| compound | symmetry | system | functional | energy relative to the unstrained cell [meV/atom] | mean in-plane stress, positive in tension [GPa] |
|---|---|---|---|---|---|
| Zn2MgO3 | I-4m2 | under biaxial strain of +2% in the (100) plane, other dimensions fixed | PET-MAD-S 1.6 (machine-learned potential) | 8.973 | 5.868 |
| antifluorite Rb2Se | Fm-3m | +0.75% biaxial strain in the (001) plane | MS2 | 0.246 | 0.212 |
| fluorite cadmium fluoride | Fm-3m | ε_biax = +0.8% in the (001) plane | DFT (PBEsol) | 0.690 | 1.573 |
| layered lithium cobalt oxide | - | ε_biax = -2% in the (10-10) plane | WC | 6.482 | -6.808 |